DFT results

Pd2ZrSb (P6_3/mmc) by r²SCAN -> B0 149 GPa